DFT results

silicon (100) surface, 2×1 dimer reconstruction, with one hydrogen atom on each dimer atom, reaction RuCpEt(CO)2 → Ru(C5H5)Et(CO)* + CO (RuCpEt(CO)2 = dicarbonyl(cyclopentadienyl)(ethyl)ruthenium), 1.18 nm² cell by rev-vdW-DF2//r2SCAN+rVV10 (remark: r2SCAN+rVV10 missed its lab check on barriers; a lower path may exist) -> activation barrier (from the adsorbed state) 2.20 eV, transition-state energy (relative to the separated reactants) 1.72 eV
CCH2CHC* → CCHCHC* + H* on Ir(111) by r2SCAN+rVV10//rev-vdW-DF2 (remark: not checked against measurements) -> reaction energy (each species adsorbed separately) -0.23 eV
reaction [Zn(H2O)6]²⁺ + H2NSO3⁻ ⇌ [Zn(H2NSO3)(H2O)5]⁺ + H2O in aqueous solution, ligand, in any protonation state: sulfamate by PBE0-D3(BJ)/SMD//B3LYP-D4 with no outer waters (remark: the same calculation in ωB97M-V/SMD missed its lab check; the method's mean absolute error on like measurements is 8.8 log units) -> log10 of the binding constant at 25 °C 2.9
gaseous Ru(CO)4(PH3), name: tetracarbonyl(phosphine)ruthenium by binary-encounter-Bethe (BEB) theory on Hartree-Fock orbitals with an ωB97M-V threshold (remark: not checked against measurements; Hartree-Fock's electronic state may differ from DFT's) -> electron-impact ionization rate coefficient (Maxwellian electrons, kT = 2 eV) 6.6e-16 m³/s, electron-impact ionization rate coefficient (Maxwellian electrons, kT = 3 eV) 4.1e-15 m³/s, electron-impact ionization rate coefficient (Maxwellian electrons, kT = 5 eV) 2.3e-14 m³/s, electron-impact ionization rate coefficient (Maxwellian electrons, kT = 10 eV) 1.2e-13 m³/s
amorphous Al2O3 with 7.2 OH per 100 Å² of surface, reaction BuPO3H2 → O2P(OH)Bu* + H* (by O-H scission; BuPO3H2 = butylphosphonic acid), 1.11 nm² cell, gas at 10 Pa by transition-state theory on HSE06-D3(BJ)//r2SCAN+rVV10 (remark: r2SCAN+rVV10 missed its lab check on sticking probabilities; one patch of a glass that a learned potential made; other bonds change too; the product can fall back, so it assumes a further step that takes 1 s; the slab has a lower form; with estimated vibrations) -> log10 of the net rate per site in s⁻¹, ignoring competing reactions (150 °C) -1.4, log10 of the net rate per site in s⁻¹, ignoring competing reactions (250 °C) -0.8, log10 of the net rate per site in s⁻¹, ignoring competing reactions (350 °C) -0.3, log10 of the net rate per site in s⁻¹, ignoring competing reactions (450 °C) -0.3
Si dangling bond (backed by three Si) near the interface of HfO2/SiO2 on Si(001) (model 2), 0.8 Å into the Si from interface 1, the upper (001) face of Si against SiO2 by HSE06 (remark: one site in one model; this method failed its lab check) -> transition level above valence band of Si (0/-1) 0.81 eV, transition level below conduction band of Si (0/-1) 0.32 eV, transition level above valence band of amorphous SiO2 (0/-1) 4.77 eV, transition level below conduction band of amorphous SiO2 (0/-1) 2.70 eV, transition level above valence band of amorphous HfO2 (0/-1) 4.13 eV, transition level below conduction band of amorphous HfO2 (0/-1) 1.42 eV
gallium monoarsenide [F-43m, no. 216], in tension along [221], other stresses relaxed by r2SCAN (remark: this method missed its lab check) -> ideal tensile strength (first peak of the true stress) 13.1 GPa, ratio of the ideal strength to the Young's modulus 0.101
Si substituting for S in free-standing monolayer 2H-WS2 by HSE06 (remark: such sites, shapes and spins missed their lab check) -> distance from the Si atom to its nearest neighbour, W (charge -1) 2.46 Å, Bader charge of the Si atom (charge -1) 0.22 e, net spin moment (charge -2) 0.0 μB, distance from the Si atom to its nearest neighbour, W (charge -2) 2.56 Å, Bader charge of the Si atom (charge -2) 0.09 e
L11 PtCu [R-3m, no. 166] by r2SCAN -> lattice constant a (hexagonal axes) 2.718 Å, lattice constant c (hexagonal axes) 12.769 Å
reaction Al(CH3CH(CH2)CH3)2(iPr-amd)* → Al(CH3CH(CH2)CH3)2* + iPr-amd* on Al/Ni-terminated NiAl(110), iPr-amd: N,N'-diisopropylacetamidinate by harmonic transition-state theory on rev-vdW-DF2 (remark: this method missed its lab check on barriers; a much lower path may exist; only an estimate, as no saddle converged) -> log10 of the forward rate constant in s⁻¹ (200 °C) -4.4, log10 of the forward rate constant in s⁻¹ (300 °C) -1.7, log10 of the forward rate constant in s⁻¹ (400 °C) 0.2, log10 of the backward rate constant in s⁻¹ (300 °C, per site at unit coverages) -4.7, log10 of the reaction probability per collision from the gas (300 °C) -11.3
non-crystalline In–Ga–Zn oxide with [In]:[Ga]:[Zn] = 1:3:2, O atom (bonded to 1 In and 2 Ga at 1.79 to 2.12 Å), defect-free, quenched sample 2 by LAK on r2SCAN geometries (remark: such values missed their lab check; a learned potential made the glass) -> quadrupole coupling C_Q of ¹⁷O 4.73 MHz
silanol-terminated SiO2(101) in the α-cristobalite structure, αOH = 4.9 OH/nm² (single silanols only), reaction La-O-H* + Hf(NMe2)4 → La-O-Hf(NMe2)3* + HNMe2 (next cycle's ligand exchange; following O-H* + LaCp3 → O-La(C5H5)2* + CpH and then O-La(C5H5)2* + H2O → O-La(C5H5)(OH)* + CpH and then O-La(C5H5)(OH)* + H2O → O-La(OH)2* + CpH; the grafted La is bonded to two O and two OH of the surface), 1.63 nm² cell by r2SCAN+rVV10 (remark: not checked against measurements) -> reaction energy (from the separated reactants to the separated products) -1.80 eV, reaction energy (from the separated reactants to the adsorbed products, before desorption) -3.02 eV, desorption energy of the gaseous product 1.22 eV
free-standing (001) slab of antipolar orthorhombic (Pbca) HfO2 with 6 cation layers, indexed on a 10.0 × 5.2 × 5.0 Å cell, with 2 H2O taken up on each face per 52 Å² cell by one-shot HSE06 on r2SCAN+rVV10 orbitals and geometries (remark: not checked against measurements; sensitive to the arrangement of H) -> change in ionisation energy from the bare film (from the bulk band edge, mean of both faces) -0.56 eV
wurtzite ZnO with Mg on 58.3% of the cation sites, stress-free, one quasi-random Mg28Zn20O48 cell by HSE06 (remark: not checked against measurements) -> lattice constant a 3.263 Å, lattice constant c 5.144 Å
clean m-WO3(001), ligand transfer O* + SOCl2 → O-SOCl* + Cl*, which hands Cl to a top W atom (originally bonded to 5 O), 1.08 nm² cell by HSE06-D3(BJ)//r2SCAN+rVV10 (remark: not checked against measurements; other bonds change too) -> reverse barrier 0.46 eV
gaseous FeCl2, name: iron dichloride by ωB97X-D3(BJ) -> Hirshfeld charge on the Fe atom 0.51 e, Hirshfeld charge on each Cl atom -0.26 e, Hirshfeld spin population on the Fe atom 3.72, Hirshfeld spin population on each Cl atom 0.14
gas-phase TS for protolytic formation of PtClI(CO)2 from PtCl2(CO)2 and HI with release of HCl, singlet path by ωB97X-D3(BJ) -> Pt-Cl distance (breaking bond) 2.48 Å, Pt-Cl Mayer bond order (breaking bond) 0.50, H-I distance (breaking bond) 1.91 Å, H-I Mayer bond order (breaking bond) 0.47, Pt-I distance (forming bond) 2.93 Å, Pt-I Mayer bond order (forming bond) 0.35
Ca-substituted perovskite SrTiO3 (4 Ca on Sr sites per 8 formula units), one quasi-random cell, stress-free, space group Pmm2, pseudocubic axes a ≤ b ≤ c by PBEsol (remark: not checked against measurements; the perovskite cell's tilts and polarity may come from its cation order; the cell is polar, so this may be a frozen ferroelectric's response; omits the quantum motion that keeps real SrTiO3 non-polar; includes local shifts around the defects) -> ionic polarization from formal charges 30.5 μC/cm²
Ni2Ga3 [P-3m1, no. 164], (10-11) top surface, current in that plane and perpendicular to [-12-10], single crystal with fully diffuse surfaces by r2SCAN + a Boltzmann size-effect model (remark: not checked against measurements; its bulk resistivity comes from a calculation that missed its lab check) -> thin-film resistivity at 295 K (5 nm thick) 28.2 μΩ cm, thin-film resistivity at 295 K (10 nm thick) 18.7 μΩ cm, thin-film resistivity at 295 K (20 nm thick) 13.4 μΩ cm
a-InGaZnO4 functionalized with OH at 6.9 groups/nm², surface Zn atom (bonded to 3 O, and to O of the adsorbate; 0.9 Å below the adsorbate-free surface's top heavy atom) beside the adsorbed product of the step O-AlMeCl* + H2O → O-AlCl(OH)* + CH4 (earlier: AlMe2Cl monomer binds at O-H and loses Me as CH4), coverage 0.86 per nm² by HSE06 ΔSCF on r2SCAN+rVV10 geometries (remark: its lab check passed, but had no case like this; one small patch, and a learned potential made the glass; the surface is metastable, as it has a lower form; its calibration, in a metal, may not carry over; the product may have lower forms) -> core-level Zn 2p3/2 binding energy (from the vacuum level of the adsorbate-free surface, calibrated to one measured line) 1026.65 eV
fcc Rh(111) / Mo-terminated A15 Mo3Si(001) junction, listed from the bottom up, matched at 15:4 surface cells, strained by up to 1.4%, each crystal's close-packed rows turned from the last one's by 14° by RPBE (remark: the same calculation in r2SCAN missed its lab check; an idealized interface) -> work of adhesion (between the lower Rh and the upper Mo3Si) 4.35 J/m²
wz-Zn0.67Mg0.33O alloyed with Se at an anion fraction of 8.33%, stress-free, one quasi-random Zn32Mg16O44Se4 cell, single domain by r2SCAN+rVV10 (remark: this method missed its lab check) -> piezoelectric constant d33 13.9 pm/V, piezoelectric constant d31 -6.5 pm/V, piezoelectric constant d15 -11.4 pm/V, piezoelectric constant d33,f of a clamped film (along c) 7.25 pm/V
interstitial O at the asymmetric 52.2° grain boundary (3 -4 0)/(2 -11 10) (Σ75) in fcc Cu, site ranked 1 of 96 from the most stable by a learned potential, 1.04 solute atoms per nm² by LAK + Landauer transport (remark: the same calculation in r2SCAN missed its lab check on pure metals' clean boundaries; may depend on the cell's size; may not be converged) -> specific resistance added to the clean boundary's 0.084 fΩ m², specific resistance 0.286 fΩ m², mean electron reflection probability 25.0 %, Landauer conductance per area 0.8749 ×10¹⁵ S/m²
the reaction H2O* + O* → 2 OH* on Mo(110) by optB88-vdW//rev-vdW-DF2 (remark: the same calculation in rev-vdW-DF2 missed its lab check; a lower minimum lies just before the saddle) -> activation barrier from the separately adsorbed reactants 0.25 eV